First-principles data

With r2SCAN, we obtain for Pt on the Si site in 3C-silicon carbide (M_tot = 0 μ_B at q = +2, M_tot = 1 μ_B at q = +1) (remark: the same atoms are lower as another defect; the carrier changes its orbital on the way; such barriers missed their lab check, and real ones can be far lower) a Marcus capture barrier (electron capture at charge +2) of 1.05 eV, a classical capture barrier from the configuration-coordinate curves (hole capture at charge +1) of 0.04 eV and a Marcus capture barrier (hole capture at charge +1) of 0.03 eV.